a-Si₃N₄ surface bearing 4.3 NH₂ groups and 4.3 NH groups per nm², reaction [C4H7O]H* + RuO4 → [C4H7O]ORuO2(OH)* at a full inhibitor layer of butanal (bound by butanal → C4H8O*; 0.9 per nm²), supercell area of 1.16 nm² by r²SCAN+rVV10 (remark: one patch of a glass that a learned potential made; the slab has a lower form) => d_TS(H–O), reacting atoms 1.49 Å, d_TS(C–O), reacting atoms 3.10 Å, d_TS(C–H), reacting atoms 1.27 Å
clean Ru(0001), reaction [C4H10O3P]H* + MoO2Cl2 → [C4H10O3P]MoOCl2(OH)* at a full inhibitor layer of butylphosphonic acid (bound by BuPO3H2 → PC4H10O3* + ½ H2; 5.7 per nm²), supercell area of 1.57 nm² by r²SCAN+rVV10 (remark: an inhibitor lifts off the surface, over an unknown barrier; an unconfirmed saddle; its electronic state is in doubt; the reference layer relaxed to a lower form) => reacting H-O distance at the transition state (shorter of two) 1.17 Å, d_long(H-O) of the reacting pairs at the TS 1.24 Å, d_TS(Mo–O), reacting atoms 2.16 Å
methylated amorphous SiO2 (a model of SiOCH), with 2.8 Si-CH3 and 1.4 OH per nm², reaction C-H* + RuO4 → C-(RuO4·H)* at a full inhibitor layer of butyl(dimethylamino)dimethylsilane (bound by SiMe2(nBu)(NMe2) + H* → SiC6H15* + C2H7N; 0.7 per nm²), 1.45 nm² cell by r²SCAN+rVV10 (remark: one patch of a glass that a learned potential made; the slab may have a lower form) => d_TS(H–O), reacting atoms 1.14 Å, d_TS(O–C), reacting atoms 2.31 Å, d_TS(C–H), reacting atoms 1.45 Å
amorphous HfO2 with 6.7 OH per nm², reaction O-H* + Hf(OtBu)4 → O-Hf(OtBu)3* + tBuOH (Hf(OtBu)4 = tetrakis(tert-butoxo)hafnium) at a full inhibitor layer of acetylacetone (enol) (bound by Hacac + OH* → C5H7O2* + H2O; 3.3 per nm²), less one molecule per cell,, 1.19 nm² cell by r²SCAN+rVV10 (remark: a surface atom is drawn up, over an unknown barrier; an unconfirmed saddle; one patch of a glass that a learned potential made) => reacting H-O distance at the transition state (shorter of two) 1.20 Å, d_long(H-O) of the reacting pairs at the TS 1.25 Å, reacting Hf-O distance at the transition state (shorter of two) 2.19 Å, d_long(Hf-O) of the reacting pairs at the TS 2.20 Å